{"formula": "o-hafnium oxide", "sg": "Pca2_1, no. 29", "case": "N_O-F_O associate, charge +1, spin 1/2, on the O site with 3 Hf at a mean 2.10 Å and the O site with 3 Hf at a mean 2.10 Å, about C1 symmetry, nucleus: F with 3 Hf at 2.13 to 2.34 Å, part of the defect, 2.86 Å from the atom with the most spin", "xc": "HSE06", "remark": "the electron may be partly the host's own; in a test radical the isotropic part was over 25% off the all-electron value", "isotropic part of the fluorine-19 hyperfine coupling [MHz]": -7.34, "anisotropic ¹⁹F hyperfine constant b (A∥ = a + 2b) [MHz]": 1.86}
{"formula": "oxygen vacancy near the a-Y2O3/a-SiO2 interface", "case": "within a-Y2O3, 3.7 Å beyond interface 1, first shell of 3 Y", "xc": "HSE06", "remark": "one site in one model; a lower structure may be missing; this method missed its lab check", "(+2/+1) charge transition level above the VBM of amorphous Y2O3 [eV]": 3.66, "E_c − E(+2/+1), amorphous Y2O3 [eV]": 1.50, "(+2/+1) charge transition level above the VBM of amorphous SiO2 [eV]": 5.21, "E_c − E(+2/+1), amorphous SiO2 [eV]": 2.26}
{"formula": "adsorbed Ni(CH2CHCH2)2 on Ni–Si-terminated NiSi(010) (lattice constants ordered b < a < c)", "xc": "rev-vdW-DF2", "remark": "this method missed its lab check; some starts fell apart, so it may be short-lived", "adsorption energy (negative values indicate binding) [eV]": -3.43, "formation energy (reference species: Ni(s), CH4(g), H2(g)) [eV]": 3.88}
{"formula": "bare wurtzite ZnO(10-10)", "case": "N atom (in C2H6N; bonded to 2 C, and to 2 Zn of the surface) of the adsorbed product of the step Sn(NMe2)4 → Sn(NMe2)3* + NMe2*, coverage 0.75 per nm²", "xc": "PBEsol ΔSCF on r2SCAN+rVV10 geometries", "remark": "its lab check passed, but had no case like this; the product may have lower forms", "N 1s core-level binding energy (CLBE, from the surface's pre-adsorption vacuum level, aligned to one measured peak) [eV]": 403.22}
{"formula": "Si(111)-(2×2) with adatoms, clean", "case": "reaction SiCl4(g) → SiCl3* + Cl* (dissociative adsorption; SiCl3 goes to the Si rest atom and Cl to the Si adatom) at an adatom and the nearest rest atom (bare Si and bare Si), cell area 1.54 nm²", "xc": "r2SCAN+rVV10", "vibrational zero-point contribution to the adsorption energy ΔE_ads in the pre-reaction complex [eV]": 0.01, "ZPVE correction to the reaction energy from separated reactants to the product [eV]": 0.04}
{"formula": "α-cristobalite SiO2(101) with 4.9 single silanols per nm²", "case": "reaction Zn-O-H* + Sn(NMe2)4 → Zn-O-Sn(NMe2)3* + HNMe2 (next cycle's ligand exchange; following O-H* + ZnMe2 → O-ZnMe* + CH4 and then O-ZnMe* + H2O → O-Zn(OH)* + CH4; the grafted Zn is bonded to one O and one OH of the surface), 1.63 nm² cell", "xc": "r2SCAN+rVV10", "highest occupied level of the slab relative to the vacuum level before the reaction [eV]": -7.45, "pre-reaction slab LUMO (vs. vacuum) [eV]": -1.85, "outward dipole change Δμ per cell (TS − initial surface) [e Å]": 0.59}
{"formula": "rutile GeO2", "sg": "P42/mnm", "case": "As on Ge's site next to Sb on Ge's site, charge 0, atom: Sb with 6 O at 1.91 to 1.97 Å, part of the defect", "xc": "r2SCAN", "ground-state Bader charge of Sb [e]": 3.14}
{"formula": "the aqueous cleavage of the Si-N bond of SiF3-NHSi(NH2)3 (a cluster model of silicon nitride) by F⁻", "case": "3 further explicit waters, etchant at 1 mol/L, associative path", "xc": "ωB97M-V/SMD//B3LYP-D4", "remark": "this method missed its lab check; ωB97M-V's Si-N barriers are far below those from measured etch rates", "Δ‡G at 25 °C (greatest increase from the reactants or any preceding local minimum) [kJ/mol]": 43.1, "lg(k/s⁻¹) per bond from Eyring theory at 25 °C and c(etchant) = 1 mol/L": 5.2, "common logarithm of the per-bond second-order rate constant k_2 in L mol⁻¹ s⁻¹ (Eyring theory, 25 °C, infinite dilution)": 5.2}
{"formula": "amorphous In-Ga-Zn oxide (In:Ga:Zn = 10:1:1)", "case": "In atom (neighbours O at 2.15, 2.18, 2.20 and 2.33 Å; H at 1.74 Å; nearest metal Zn at 3.33 Å; 1.74 Å from the defect) at interstitial H (charge -1; as H on metal; nearest metals In at 1.7 Å, Zn at 2.2 Å, Ga at 3.0 Å, In at 3.1 Å and In at 3.5 Å)", "xc": "HSE06 on r2SCAN geometries", "remark": "such values missed their lab check, which had only other elements; a learned potential made the glass; usually not the lowest form at this charge; includes a lasting rearrangement of the glass", "indium-115 quadrupolar coupling C_Q [MHz]": -324, "asymmetry parameter of the nuclear quadrupole interaction": 0.36}
{"formula": "alpha-alumina", "case": "F_O-C_Al associate, charge +3, spin 1/2, about C1 symmetry, nucleus: O with 4 Al at 1.87 to 2.06 Å, 2.43 Å from the atom with the most spin", "xc": "HSE06", "remark": "the sign means little, as η is near 1", "¹⁷O C_Q [MHz]": 1.13, "nuclear quadrupole coupling asymmetry η": 0.95}
{"formula": "uncoated AlN(10-10) substrate", "case": "ordered monolayer of the amine C8H19N (R-NH2 → RNH2*, R = octyl)", "xc": "optB88-vdW on rev-vdW-DF2 geometries", "remark": "this kind of calculation missed its lab check; at one density or more, protons moved, so the layer isn't quite the equation's product", "packing density with the lowest energy per molecule among 2.59, 3.24 and 4.32 [molecules/nm²]": 3.24}
{"formula": "parallel-stacked CdCl2 on top of HfSe2, halfway from AbC AbC to AbC BcA stacking", "case": "bottom-up stacking notation, uppercase anions, strained into a commensurate 1×1 cell", "xc": "rev-vdW-DF2", "remark": "not checked against measurements", "ΔV (top vacuum − bottom vacuum) [mV]": 46.2}
{"formula": "Ru diffusion along the coincidence interface of Cu(111) with two sheets of graphene", "case": "12:13 surface unit cell match, twist angle 16.1°, graphene strain -1.5% and -1.5%", "xc": "RPBE+D4", "remark": "the same calculation in r2SCAN missed its lab check; an idealized interface; its electronic state is unsure; its dispersion energy is unsure", "relative stability of the Ru interstitial/interstitialcy (energy above the lowest-energy Ru state there) [eV]": 1.41}
{"formula": "La,Cl-codoped polar orthorhombic ZrO2 (Pca2₁) with La on 3.12% of cation sites and Cl on 1.56% of anion sites", "case": "zero pressure, single Zr31LaO63Cl SQS realization, uniform (no nucleation or domain walls) switching via Pbcm with through-plane O displacement past the cations", "xc": "r2SCAN", "remark": "not checked against measurements", "ferroelectric switching barrier [meV per formula unit]": 138.3, "energy of the switched state referenced to the as-built state, dopants staying on the same sites [meV per formula unit]": 18.6, "c-axis spontaneous polarization, half the polarization change on switching [μC/cm²]": 65.3}
{"formula": "rutile titanium dioxide", "sg": "P4_2/mnm, no. 136", "case": "Ag_Ti, charge -2, spin 1/2, about C2h symmetry, nucleus: Ti with 6 O at 1.85 to 2.00 Å, 3.58 Å from the atom with the most spin, mean of 4 alike", "xc": "PBEsol on HSE06 geometries", "remark": "not checked against measurements", "e²qQ/h of ⁴⁷Ti [MHz]": -28.8}
{"formula": "aqueous reaction of [Cu(H2O)4]⁺ with C6H18N4 to form [Cu(C6H18N4)]⁺ and 4 H2O", "case": "ligand, in any protonation state: triethylenetetramine", "xc": "ωB97M-V/SMD//B3LYP-D4 with 12 explicit outer waters plus a DLPNO-CCSD(T) correction found without them", "remark": "the same calculation in ωB97M-V/SMD missed its lab check; the method's mean absolute error on like measurements is 2.3 log units", "log10 of the complex formation constant at 25 °C": 17.4}